monoclinic La₆P₂SnTe₃ [C2/m, #12]
functional: r2SCAN+rVV10
electric field gradient (EFG) V_zz at tin nuclei: 1.67 ×10²¹ V/m²
electric field gradient asymmetry η at the tin nucleus: 0.36
electric field gradient (EFG) V_zz at phosphorus nuclei: -0.51 ×10²¹ V/m²
electric field gradient asymmetry η at the phosphorus nucleus: 0.77

tetragonal Ba₃Hf₂O₅S₂ [I4/mmm, #139]
functional: DFT (r2SCAN)
electric field gradient (EFG) V_zz at hafnium nuclei: 5.42 ×10²¹ V/m²
electric field gradient asymmetry η at the hafnium nucleus: 0.00
abs(C_Q) for Hf: 441 MHz
highest pure quadrupole resonance frequency of hafnium: 94.6 MHz
electric field gradient (EFG) V_zz at sulfur nuclei: 2.82 ×10²¹ V/m²
electric field gradient asymmetry η at the sulfur nucleus: 0.00

orthorhombic AgGe₂Se₂Te [Cmc2₁, #36]
functional: r2SCAN+rVV10
electric field gradient (EFG) V_zz at tellurium nuclei: -27.6 ×10²¹ V/m²
electric field gradient asymmetry η at the tellurium nucleus: 0.13
electric field gradient (EFG) V_zz at selenium nuclei: -18.6 ×10²¹ V/m²
electric field gradient asymmetry η at the selenium nucleus: 0.23

monoclinic BrSeZn [P2/m, #10]
functional: r2SCAN+rVV10
electric field gradient (EFG) V_zz at zinc nuclei: 4.31 ×10²¹ V/m²
electric field gradient asymmetry η at the zinc nucleus: 0.50
abs(C_Q) for Zn: 12.7 MHz
highest pure quadrupole resonance frequency of zinc: 3.65 MHz
electric field gradient (EFG) V_zz at selenium nuclei: 50.1 ×10²¹ V/m²
electric field gradient asymmetry η at the selenium nucleus: 0.30

tetragonal Br₇Ca₂Cs₂K [I4/mmm, #139]
functional: r2SCAN+rVV10
electric field gradient (EFG) V_zz at cesium nuclei: -2.68 ×10²¹ V/m²
electric field gradient asymmetry η at the cesium nucleus: 0.00
abs(C_Q) for Cs: 0.222 MHz
highest pure quadrupole resonance frequency of cesium: 0.048 MHz
electric field gradient (EFG) V_zz at potassium nuclei: 0.167 ×10²¹ V/m²
electric field gradient asymmetry η at the potassium nucleus: 0.00

cubic AsCu₃Se₄ [P4̄3m, #215]
functional: DFT (r2SCAN)
electric field gradient (EFG) V_zz at copper nuclei: 3.01 ×10²¹ V/m²
electric field gradient asymmetry η at the copper nucleus: 0.00
abs(C_Q) for Cu: 16.0 MHz
highest pure quadrupole resonance frequency of copper: 8.00 MHz
electric field gradient (EFG) V_zz at arsenic nuclei: 0.00 ×10²¹ V/m²
electric field gradient (EFG) V_zz at selenium nuclei: 38.0 ×10²¹ V/m²

orthorhombic LaN₄Sr₂Ta [Pmn2₁, #31]
functional: DFT (r2SCAN)
electric field gradient (EFG) V_zz at strontium nuclei: -5.47 ×10²¹ V/m²
electric field gradient asymmetry η at the strontium nucleus: 0.26
abs(C_Q) for Sr: 40.3 MHz
highest pure quadrupole resonance frequency of strontium: 6.69 MHz
electric field gradient (EFG) V_zz at lanthanum nuclei: -7.24 ×10²¹ V/m²
electric field gradient asymmetry η at the lanthanum nucleus: 0.83

hexagonal Dy₃GaNiSe₇ [P6₃, #173]
functional: DFT (r2SCAN)
electric field gradient (EFG) V_zz at nickel nuclei: 1.12 ×10²¹ V/m²
electric field gradient asymmetry η at the nickel nucleus: 0.01
abs(C_Q) for Ni: 4.40 MHz
highest pure quadrupole resonance frequency of nickel: 2.20 MHz
electric field gradient (EFG) V_zz at gallium nuclei: 0.67 ×10²¹ V/m²
electric field gradient asymmetry η at the gallium nucleus: 0.00

SmCdB5O10 [P21/c]
functional: DFT (r2SCAN)
electric field gradient (EFG) V_zz at cadmium nuclei: 6.75 ×10²¹ V/m²
electric field gradient asymmetry η at the cadmium nucleus: 0.71

tetragonal Ga₄NiPt₃Sr₂ [P4̄m2, #115]
functional: DFT (r2SCAN)
electric field gradient (EFG) V_zz at strontium nuclei: 2.06 ×10²¹ V/m²
electric field gradient asymmetry η at the strontium nucleus: 0.44
abs(C_Q) for Sr: 15.2 MHz
highest pure quadrupole resonance frequency of strontium: 2.49 MHz
electric field gradient (EFG) V_zz at nickel nuclei: 1.90 ×10²¹ V/m²
electric field gradient asymmetry η at the nickel nucleus: 0.00

Ba2Y(CO3)2F3 [Pbcn]
functional: DFT (r2SCAN)
electric field gradient (EFG) V_zz at carbon nuclei: 2.96 ×10²¹ V/m²
electric field gradient asymmetry η at the carbon nucleus: 0.10

C3H4BrCdN3S [P21/c]
functional: r2SCAN+rVV10
electric field gradient (EFG) V_zz at cadmium nuclei: 10.0 ×10²¹ V/m²
electric field gradient asymmetry η at the cadmium nucleus: 0.88
electric field gradient (EFG) V_zz at sulfur nuclei: 21.0 ×10²¹ V/m²
electric field gradient asymmetry η at the sulfur nucleus: 0.39
abs(C_Q) for S: 35.2 MHz
highest pure quadrupole resonance frequency of sulfur: 18.0 MHz

Nb2WO7F [Cmmm]
functional: r2SCAN+U
electric field gradient (EFG) V_zz at niobium nuclei: -21.8 ×10²¹ V/m²
electric field gradient asymmetry η at the niobium nucleus: 0.50
abs(C_Q) for Nb: 169 MHz
highest pure quadrupole resonance frequency of niobium: 27.6 MHz
electric field gradient (EFG) V_zz at tungsten nuclei: -37.3 ×10²¹ V/m²
electric field gradient asymmetry η at the tungsten nucleus: 0.93

hexagonal BGe₃Ta₅ [P6₃/mcm, #193]
functional: DFT (r2SCAN)
electric field gradient (EFG) V_zz at germanium nuclei: 9.00 ×10²¹ V/m²
electric field gradient asymmetry η at the germanium nucleus: 0.77
abs(C_Q) for Ge: 42.7 MHz
highest pure quadrupole resonance frequency of germanium: 6.75 MHz
electric field gradient (EFG) V_zz at boron nuclei: 0.67 ×10²¹ V/m²
electric field gradient asymmetry η at the boron nucleus: 0.00

CaAuAl [P4/nmm]
functional: DFT (r2SCAN)
electric field gradient (EFG) V_zz at calcium nuclei: 0.29 ×10²¹ V/m²
electric field gradient asymmetry η at the calcium nucleus: 0.00
abs(C_Q) for Ca: 0.291 MHz
highest pure quadrupole resonance frequency of calcium: 0.062 MHz
electric field gradient (EFG) V_zz at aluminum nuclei: 0.05 ×10²¹ V/m²
electric field gradient asymmetry η at the aluminum nucleus: 0.00

Cs2MgS2 [Ibam]
functional: r2SCAN+rVV10
electric field gradient (EFG) V_zz at cesium nuclei: -5.49 ×10²¹ V/m²
electric field gradient asymmetry η at the cesium nucleus: 0.34
abs(C_Q) for Cs: 0.455 MHz
highest pure quadrupole resonance frequency of cesium: 0.096 MHz
electric field gradient (EFG) V_zz at magnesium nuclei: -0.87 ×10²¹ V/m²
electric field gradient asymmetry η at the magnesium nucleus: 0.01